First-principles data

Cs1 Cu1 O1 (Cmcm, no. 63), at T = 300 K
functional: r2SCAN+rVV10
median speed of heat-carrying phonons along the highest-κ direction: 1.7 km/s
median relaxation time of heat-carrying phonons along the highest-κ direction: 1.5 ps

Cu1 O8 V3 (P-1, no. 2)
functional: r²SCAN
pressure coefficient dω/dp of the highest optical phonon: 2.3 cm-1/GPa
Grueneisen coefficient of the highest-lying vibrational mode: 0.09
minimum mode Grüneisen parameter for frequencies at or above 50 cm-1: -1.3
bulk modulus B: 36 GPa

Sm2Ta2O7Cl2 (C2/m), at 600 K
functional: r²SCAN
lattice thermal conductivity along the a axis: 2.2 W/(m·K)
κ_ph ∥ b: 4.8 W/(m·K)
κ_L along c: 2.3 W/(m·K)

Br3 Ca1 Rb1 (Pnma, no. 62), n-type carriers
functional: r2SCAN + spin-orbit coupling
maximum PF/τ at 300 K: 13 ×10¹⁰ W/(m K² s)
maximum PF/τ at 600 K: 29 ×10¹⁰ W/(m K² s)
maximum PF/τ at 900 K: 37 ×10¹⁰ W/(m K² s)

wittichenite-type Cu3SbS3, hole carriers
functional: HSE06 + spin-orbit coupling
S (300 K, doping 1e+18 cm⁻³): 575 uV/K
S (300 K, doping 1e+19 cm⁻³): 380 uV/K
S (300 K, doping 1e+20 cm⁻³): 204 uV/K
S (300 K, doping 1e+21 cm⁻³): 81 uV/K

F6 Ni1 Sr1 Zn1 (P-31c, no. 163)
functional: r2SCAN+U and HSE06
highest polar LO phonon frequency: 488 cm⁻¹

Ag1 Ga1 Se3 Zn1 (Cm, no. 8), hole carriers
functional: HSE06 + spin-orbit coupling
S (900 K, doping 1e+18 cm⁻³): 664 uV/K
S (900 K, doping 1e+19 cm⁻³): 473 uV/K
S (900 K, doping 1e+20 cm⁻³): 276 uV/K
S (900 K, doping 1e+21 cm⁻³): 91 uV/K

B2 Ca1 Rh2 (Fddd, no. 70)
functional: r²SCAN
average Ca vibrational frequency ω_av: 164 cm⁻¹
average Rh vibrational frequency ω_av: 195 cm⁻¹
average B vibrational frequency ω_av: 503 cm⁻¹